DFT results

We ran DFT-r2SCAN on Sn₂KCsO₃ in C2 and found that its lattice constant a is 12.37 Å, its lattice constant b is 8.769 Å, its lattice constant c is 8.738 Å, its density is 4.515 g/cm³, its mean distance to the nearest neighbour is 2.329 Å and its β of the conventional cell is 134.8 °.